{"compound": "bare Mo(110) vs. amorphous Si3N4 (4.3 nm⁻² NH2, 4.3 nm⁻² NH)", "system": "initial uptake of dicarbonyl(methylcyclopentadienyl)(nitrosyl)molybdenum after the inhibitor acetylacetone (enol) (100 Pa; a full layer wherever it stays), precursor pressure of 10 Pa", "method": "transition-state theory on r2SCAN+rVV10 (no better than guessing on published processes)", "remark": "this method missed its lab check on sticking probabilities; first steps on ideal surfaces, not a film's selectivity; one patch of a glass that a learned potential made; the slab has a lower form; this approach missed its lab check on selectivity; uptake on Mo(110) is rough", "log10 of the uptake rate on Mo(110) over that on Si3N4 (150 °C)": -13.9, "log10 of the uptake rate on Mo(110) over that on Si3N4 (250 °C)": -11.8, "log10 of the uptake rate on Mo(110) over that on Si3N4 (350 °C)": -10.3}